formula & symmetry & case & functional & remark & result \\
\hline
B₂NP & No. 187 & at 4 GPa & PBE+D3 & - & hole eff. mass (directional harmonic avg.) 0.084 m0 \\
As₄O₈Zr₇ & No. 2 & - & SevenNet-l3i5 (machine-learned potential) & doubtful: it relaxed to a cell whose proportions differ from the given one's by over 8% & E_f -2.20 eV atom⁻¹ \\
ordered RuGe₀.₅Si₀.₅ & No. 123 & at 8 GPa & PET-OMat-S (machine-learned potential) & - & cell volume per atom 12.9 Å3/atom \\
Mo₂Se₃Sn₂Te₅ & No. 156 & - & MS2 & - & average DOS within approximately ±0.4 eV of the Fermi level 0.314 states/eV per atom \\